HSE06 run on Mg2Ge3O8 (C2/m, monoclinic) finished: cell length a = 9.907 Å, b-axis length = 5.686 Å, c-axis lattice parameter = 4.880 Å, density = 4.887 g/cc, average nearest-neighbor distance = 1.887 Å, cell angle beta (conventional cell) = 102.8 °
HSE06 run on ordered In0.5Al0.5P0.25Sb0.75 (P1, triclinic) finished: calculated max. energy gap near E_F = 0.886 eV, calculated energy separation between the highest filled and lowest empty states = 0.886 eV
PBEsol run on CuIrS2 (P21/m), neutral S vacancy (site 2 of 2), 32-atom cell finished: average outward relaxation of the first-neighbor shell around the defect = -0.513 Å, maximum host-atom displacement = 1.768 Å
PBEsol run on Co2Pd3Ni (P3m1) finished: volume per atom = 13 Å³ per atom
PBEsol+DMFT run on gamma-MnO2 (C2/m), (001) surface, 6.0 Å film (remark: not the ground state) finished: largest paramagnetic-state d-shell local moment at long times = 2.910 Bohr magnetons, maximum instantaneous local moment of a d shell = 3.111 Bohr magnetons
HSE06 run on (001)-oriented Au8Sn surface (I4/mmm, tetragonal), slab thickness = 6.1 Å finished: workfunction = 4.7 eV
PET-OMat-S (machine-learned potential) run on (100)-oriented ordered Cd0.2Hg0.8Se0.8Te0.2 surface (I-4m2, tetragonal), slab thickness = 6.6 Å finished: E_surf = 0.2 J m-2
PBEsol run on Sc2PdSi2, film with its surfaces parallel to the (100) planes, thickness t ≈ 13 Å (ordered-cell indices) finished: cell length a = 4.146 Å, b-axis length = 6.315 Å, average nearest-neighbor distance = 2.551 Å, thickness between the outermost atoms = 11.51 Å
MACE-MPA-0 (machine-learned potential) run on FeN2 (Pnnm, orthorhombic) (remark: doubtful: it relaxed to a cell whose proportions differ from the given one's by over 8%) finished: volume per atom = 8 Å³ per atom
SevenNet-0 (machine-learned potential) run on Cs2IrOCl5 (Cmcm, orthorhombic) (remark: doubtful: it relaxed to a cell whose proportions differ from the given one's by over 8%) finished: volume per atom = 31 Å³ per atom
mBEEF run on (110)-oriented VGeO4 surface (I4_1md, tetragonal), slab thickness = 6.6 Å finished: valence band maximum below the vacuum level = 6.5 eV
PET-OMat-S+D3(BJ) (machine-learned potential) run on W3Se4STe (P1, triclinic) finished: volume per atom = 20 Å³ per atom